Simulation summary

| Compound | Space group | Method | Δn | Refraction index | expt. |
|---|---|---|---|---|---|
| Ba6ZrO8 | Fm-3m | r2SCAN, of the electrons alone, at long wavelengths | 0.000 | 1.916 | - |
| magnesium manganese chromium oxide (MgMnCr4O8) | No. 216 | HSE06, on the structure from r2SCAN+U, of the electrons alone, at long wavelengths | 0.000 | 2.056 | - |
| LiTiO(AsO4) | Pnma | HSE06, of the electrons alone, at long wavelengths | 0.117 | 1.850 | - |
| Th3AsN3 | No. 148 | r2SCAN, of the electrons alone, at long wavelengths | 0.070 | 2.984 | - |
| Mg3Si9B36C | No. 160 | r2SCAN, of the electrons alone, at long wavelengths | 0.083 | 3.002 | - |
| barium zirconium oxide (Ba3Zr2O7) | No. 139 | r2SCAN0, of the electrons alone, at long wavelengths | 0.013 | 1.965 | - |
| strontium niobium oxide (Sr4Nb2O9) | No. 176 | r2SCANh, of the electrons alone, at long wavelengths | 0.101 | 1.850 | - |
| magnesium gallium tin nitride (MgGa2SnN4) | No. 31 | r2SCAN, of the electrons alone, at long wavelengths | 0.043 | 2.363 | - |
| wurtzite-stannite Cu2ZnSnS4 | - | HSE06, of the electrons alone, at long wavelengths | 0.093 | 2.549 | Cu2ZnSnS4 (I-4): refractive index = 1.912 (at 193.7 nm, 300 K, spectroscopic ellipsometry) |
| bismuth magnesium tin oxide (Bi2MgSnO6) | No. 146 | HSEsol, of the electrons alone, at long wavelengths | 0.045 | 2.201 | - |
| scandium gallium nitride (ScGa3N4) | No. 8 | r2SCAN, of the electrons alone, at long wavelengths | 0.032 | 2.403 | - |
| Cu3AsS4 | P-43m | HSE06, of the electrons alone, at long wavelengths | 0.000 | 2.960 | Cu3AsS4 (enargite, Pmn21): refractive index = 3.14 (greatest principal value) |
| InVO4 | Cmcm | r2SCAN, of the electrons alone, at long wavelengths | 0.073 | 1.966 | - |
| radium strontium titanium oxide (RaSrTi2O6) | No. 123 | r2SCANh, of the electrons alone, at long wavelengths | 0.004 | 2.344 | - |
| indium aluminum oxide (InAlO3) | No. 194 | HSEsol, of the electrons alone, at long wavelengths | 0.068 | 1.870 | - |
| Ba3Ga4O9 | P-1 | PBE0, of the electrons alone, at long wavelengths | 0.014 | 1.751 | - |
| lead tantalum fluoride (PbTaF7) | No. 11 | PBE0, of the electrons alone, at long wavelengths | 0.033 | 1.630 | - |
| CrVO4-type InPO4 | No. 63 | HSE06, of the electrons alone, at long wavelengths | 0.023 | 1.710 | refractive index = 1.618 (orthorhombic, middle principal value) |
| Pb2TmSbO6 | No. 15 | r2SCANh, of the electrons alone, at long wavelengths | 0.017 | 2.217 | - |
| lithium tantalum oxide (LiTaO3) | No. 167 | B3LYP, of the electrons alone, at long wavelengths | 0.080 | 2.141 | LiTaO3 (R3c): size of the birefringence = 0.006 (single crystal, at 589 nm); LiTaO3 (trigonal, R3c): refractive index = 2.176 (at 633 nm) |
| K3B5O8(OH)2 | No. 5 | r2SCANh, of the electrons alone, at long wavelengths | 0.033 | 1.515 | - |
| Lu2Si2O7 | C2/m | HSE06, of the electrons alone, at long wavelengths | 0.055 | 1.723 | Lu2Si2O7 (C2/m): refractive index = 1.74 (Ce-doped) |
| alpha-Al2O3 | No. 167 | r2SCAN, of the electrons alone, at long wavelengths | 0.009 | 1.748 | size of the birefringence = 0.008 (corundum, single crystal, visible), refractive index = 1.77 (ruby, ruby) |
| potassium cobalt oxide (K10Co4O9) | No. 1 | HSE06, on the structure from r2SCAN+U, of the electrons alone, at long wavelengths | 0.068 | 1.717 | - |